AgP₃S₆ [P2/c, #13] was studied in r²SCAN+rVV10, where its effective electron mass in the b direction equals 0.96 m0, its effective electron mass at 15° to the ab-plane normal equals 1.1 m0 and its m_e* at 15° from a equals 2.6 m0.